Computed values

When Ca$_{2}$GeS$_{4}$ [Pnma, orthorhombic] is calculated with r²SCAN+rVV10, the shear modulus is 20 GPa and the Young's modulus E is 51 GPa.